Formula & Space group & Case & Functional & Total magnetic moment change ΔM upon vacancy formation [μB] \\
\hline
orthorhombic Al₂NiPd₂Si & #19 & neutral Ni-site vacancy & r²SCAN & 0.00 \\
trigonal Hf₅Li₁₃N₁₂Sc & #157 & neutral N-site vacancy & r²SCAN & 0.00 \\
rhombohedral GaHfSe₃ & #148 & neutral Se-site vacancy & r2SCAN+D4 & 0.00 \\
rhombohedral FOY & #166 & neutral O-site vacancy & r²SCAN & 0.00 \\
monoclinic NiO₃Sc & #14 & neutral O-site vacancy & r²SCAN & 0.00 \\
orthorhombic O₄VW & #60 & neutral O-site vacancy & r²SCAN & 1.13 \\
rhombohedral Be₃Te₄Zn & #160 & neutral Zn-site vacancy & r2SCAN+rVV10 & 0.00 \\
rhombohedral CHf₂N & #166 & neutral Hf-site vacancy & r²SCAN & 0.00 \\
monoclinic FeLi₂Ni₃O₈Sc₂ & #5 & neutral Ni-site vacancy & r2SCAN+U & 4 \\
cubic N₃OTi₃ & #217 & neutral N-site vacancy & r²SCAN & 0.00 \\
trigonal Cs₉K₃Mn₂O₂₄W₄ & #164 & neutral O-site vacancy & r2SCAN+U & 2 \\
orthorhombic Pb₃Pd₅ & #51 & neutral Pd-site vacancy & r²SCAN & 0.00 \\
Pd2USe4 & I41/a & neutral Se vacancy & r²SCAN & 0.00 \\
Mn4FeCr7N12 & P4mm & neutral N vacancy & r²SCAN & 0.45 \\
scheelite-type BaMoO4 & I41/a & neutral O vacancy & r²SCAN & 0.00 \\
LSO (Lu₂O₅Si) & - & neutral O-site vacancy & r²SCAN & 0.00 \\